Calculated properties

bare TiN(100), reaction RuCpEt(CO)2 → Ru(C5H5)Et(CO)* + CO* (RuCpEt(CO)2 = dicarbonyl(cyclopentadienyl)(ethyl)ruthenium) at a full inhibitor layer of acetylacetone (enol) (bound by Hacac → C5H7O2* + ½ H2; 3.4 per nm²), less one molecule per cell,, 1.78 nm² cell, gas at 10 Pa by transition-state theory on r²SCAN+rVV10 (remark: not checked against measurements; an unconfirmed saddle; its electronic state is in doubt; the product can fall back, so it assumes a further step that takes 1 s; with estimated vibrations) → log10 of the net rate per site in s⁻¹, ignoring competing reactions (150 °C) -26.3, log10 of the net rate per site in s⁻¹, ignoring competing reactions (250 °C) -24.4, log10 of the net rate per site in s⁻¹, ignoring competing reactions (350 °C) -23.1
amorphous HfO2 with 6.7 OH per nm², carrying the product of Ru(chd)(CO)3 → Ru(chd)(CO)2* + CO, reaction Ru(chd)(CO)2* + H2 → Ru(chd)(CO)2(H2) (which leaves the surface), 1.19 nm² cell by HSE06-D3(BJ)//r²SCAN+rVV10 (remark: not checked against measurements; one patch of a glass that a learned potential made) → activation barrier (from the adsorbed state) 0.51 eV, transition-state energy (relative to the separated reactants) 0.39 eV, reaction energy (from the separated reactants to the adsorbed products) -0.16 eV, reaction energy (from the separated reactants to the separated products) 0.94 eV, desorption energy of the gaseous product 1.11 eV
amorphous SiO2 film surface with an areal OH density of 4.1/nm², reaction O-H* + RuCpEt(CO)2 → O-RuEt(CO)2* + CpH (RuCpEt(CO)2 = dicarbonyl(cyclopentadienyl)(ethyl)ruthenium) at a full inhibitor layer of acetic acid (bound by AcOH + OH* → C2H3O2* + H2O; 3.4 per nm²), less one molecule per cell,, surface cell area 1.45 nm², p = 10 Pa by transition-state theory on r²SCAN+rVV10 (remark: not checked against measurements; one patch of a glass that a learned potential made; the slab has a lower form; with estimated vibrations) → log10 of the net rate per site in s⁻¹, ignoring competing reactions (150 °C) -11.0, log10 of the net rate per site in s⁻¹, ignoring competing reactions (250 °C) -9.0, log10 of the net rate per site in s⁻¹, ignoring competing reactions (350 °C) -7.8
bare Cu(100) slab, reaction Ru(EtCp)2 → C14H17Ru* + H* (by C-H scission; Ru(EtCp)2 = bis(ethylcyclopentadienyl)ruthenium), surface cell area 1.01 nm² by optB88-vdW//r²SCAN+rVV10 (remark: r2SCAN+rVV10 missed its lab check on barriers; crowded by its periodic images) → activation barrier (from the adsorbed state) 1.17 eV
bare Ru(0001), reaction Ru(tmm)(CO)3 → Ru(tmm)(CO)2* + CO* (Ru(tmm)(CO)3 = tricarbonyl(trimethylenemethane)ruthenium) at a full inhibitor layer of FC6H4NH2 (bound by FC6H4NH2 → C6H5NF* + ½ H2; 2.5 per nm²), 1.57 nm² cell, gas at 10 Pa by transition-state theory on rev-vdW-DF2//r²SCAN+rVV10 (remark: not checked against measurements; from a constrained structure, not a true saddle; the inhibitors move aside, over an unknown barrier; the top may be a constrained point on the way into the layer; with estimated vibrations) → log10 of the net rate per site in s⁻¹, ignoring competing reactions (150 °C) -17.5, log10 of the net rate per site in s⁻¹, ignoring competing reactions (250 °C) -14.4, log10 of the net rate per site in s⁻¹, ignoring competing reactions (350 °C) -12.4
bare W(110), HfCl4 adsorbed on a full inhibitor layer of (dimethylamino)dimethyl(3,3,3-trifluoropropyl)silane (bound by SiMe2(C2H4CF3)(NMe2) → SiC6H13NF3* + CH3*; 1.3 per nm²), less one molecule per cell,, 1.48 nm² cell by optB88-vdW//r²SCAN+rVV10 (remark: not checked against measurements) → molecular adsorption energy (negative if bound) -2.63 eV
amorphous Al2O3 with 7.2 OH per nm², reaction O-H* + MoCl5 → O-MoCl4* + HCl at a full inhibitor layer of pinacolborane (bound by HBpin + H* → BC6H12O2* + H2; 2.7 per nm²), 1.11 nm² cell by r²SCAN+rVV10 (remark: an unconfirmed saddle; one patch of a glass that a learned potential made; the slab has a lower form) → Bader charge of the reacting Mo atom at the transition state 2.19 e
amorphous Si3N4 surface with 4.3 NH2 nm⁻² and 4.3 NH nm⁻², tetrakis(dimethylamido)hafnium adsorbed on a full inhibitor layer of phenol (bound by phenol → C6H5O* + H*; 1.7 per nm²), less one molecule per cell,, surface cell area 1.16 nm², p = 10 Pa by transition-state theory on rev-vdW-DF2//r²SCAN+rVV10 (remark: not checked against measurements; one patch of a glass that a learned potential made; the slab has a lower form; with estimated vibrations) → log10 of the equilibrium fractional coverage by the intact molecule, ignoring reactions (250 °C) -10.0